{"compound": "Mg4PdGa", "space_group": "I422, No. 97", "system": "(3 3 2) face", "method": "DFT-r2SCAN", "surface energy [J m-2]": 0.95}
{"compound": "Cu2HgSnSeS3", "space_group": "Cm, No. 8", "system": "(0 0 1) face", "method": "DFT-r2SCAN", "surface energy [J m-2]": 0.32}
{"compound": "CaLa8Ir4", "space_group": "I4/m, No. 87", "system": "(1 3 0) face", "method": "DFT-r2SCAN", "remark": "perhaps lowered by a distortion", "surface energy [J m-2]": 0.64}
{"compound": "K6PdGe2", "space_group": "R-3m, No. 166", "system": "(01-12) face", "method": "DFT-r2SCAN", "surface energy [J m-2]": 0.20}
{"compound": "V4SiC3", "space_group": "P63/mmc", "system": "(10-11) surface", "method": "DFT-r2SCAN", "surface energy [J m-2]": 1.99}
{"compound": "LaLu15O16Se8", "space_group": "Cm", "system": "(40-1) surface", "method": "DFT-r2SCAN", "surface energy [J m-2]": 0.73}
{"compound": "LiAlZrO4", "space_group": "Imma, No. 74", "system": "(1 1 0) face", "method": "DFT-r2SCAN", "remark": "may be polar", "surface energy [J m-2]": 1.22}
{"compound": "thorutite (ThTi2O6)", "system": "(0 1 0) face", "method": "DFT-r2SCAN", "surface energy [J m-2]": 1.02}
{"compound": "Zn2Ni3SbO8", "space_group": "C2/m", "system": "(01-15) surface", "method": "DFT-r2SCAN", "surface energy [J m-2]": 1.50}
{"compound": "Ca5Zn3", "space_group": "I4/mcm", "system": "(112) surface", "method": "DFT-r2SCAN", "surface energy [J m-2]": 0.63}
{"compound": "Zr5Sn3", "space_group": "P63/mcm, No. 193", "system": "(0001) face", "method": "r2SCAN+rVV10", "surface energy [J m-2]": 1.79}
{"compound": "NaBi4Cu3W8O32", "space_group": "P-1, No. 2", "system": "(1 -1 0) face", "method": "DFT-r2SCAN", "surface energy [J m-2]": 0.51}